Within PBEsol on HSE06 geometries, Na on Ga's site in wurtzite GaN (P63mc) (charge 0, spin 1, about Cs symmetry, nucleus: Ga with 4 N at 1.93 to 1.96 Å, 1.96 Å from the atom with the most spin, mean of 2 alike) is found to have a ⁶⁹Ga quadrupolar coupling constant CQ of 10.5 MHz and a spin density integrated over the atom's Voronoi cell of 0.000 electrons.